With PBE0@PBE, we obtain for Al2PAs (R3m) (+0.5% biaxial strain in the (0001) plane) a calculated lowest direct bandgap of 3.619 eV.
Calculations on Sr5Cr3O10 (strontium chromium oxide) (I4/mmm, no. 139) with r2SCAN yield a magnetic moment per atom of 0.06 μ_B/atom.
With Stillinger-Weber (force field), we obtain for ordered ZnS0.2Te0.8 (R3m, no. 160) a VRH shear modulus G of 26.77 GPa, a modulus of elasticity (Hill average) of 71.15 GPa, a C11 of 115.5 GPa, a C12 of 57.03 GPa, a C13 of 45.31 GPa and a C33 of 101.3 GPa.
With PBE+D3, we obtain for GeSSe (P3m1, no. 156) (-0.5% uniaxial strain along [1-100]) (remark: without LO-TO splitting) a highest Γ-point phonon frequency of 349 cm^-1.
Calculations on Si2CO6 (C222) with PBEsol (remark: doubtful) yield a hole conductivity effective mass (directional harmonic mean) of 2.431 m₀.
Calculations on CuSnO2 (copper tin oxide) (P4mm, no. 99) with LDA (remark: doubtful: it relaxed to a cell whose proportions differ from the given one's by over 8%) yield a near-Fermi-level density of states (DOS, window half-width ≈ 0.2 eV) of 0.445 states/eV per atom and an average band velocity magnitude at E_F of 3.445 10⁵ m/s.
Calculations on β-tridymite SiO2 with PBEsol (remark: doubtful) yield a hole conductivity effective mass (directional harmonic mean) of 1.456 m₀.
Calculations on InB7N8 (Amm2) with rev-vdW-DF2 yield a calculated energy gap of 0.92 eV.
With PBEsol, we obtain for NiTi2 intermetallic (Fm-3m, no. 225) a ρ of 5.338 g/cc, a mean nearest-neighbour distance of 2.499 angstrom, a lattice parameter along the a axis of 5.770 angstrom and an average Ti-site bond length (4 nearest neighbors) of 2.499 angstrom.
Calculations on ZnTlGaO4 (zinc thallium gallium oxide) (R3m, no. 160) with PW91 (remark: doubtful: the gap is so narrow that the bands may be inverted) yield a hole conductivity effective mass (directional harmonic mean) of 1.957 m₀.
With optB88-vdW, we obtain for BiNbTe4 (bismuth niobium telluride) (Imma, no. 74) (-0.5% biaxial strain in the (010) plane) an E_strain of 0.227 meV per atom and a mean biaxial stress (tension positive) of -0.202 GPa.
Calculations on Mo4IrPt2Ag intermetallic (Pmm2, no. 25) (+1.5% biaxial strain in the (001) plane, other dimensions held) with PBE yield a near-Fermi-level density of states (DOS, window half-width ≈ 0.2 eV) of 0.776 states/eV per atom, an E_strain of 12.73 meV per atom and a mean biaxial stress (tension positive) of 8.564 GPa.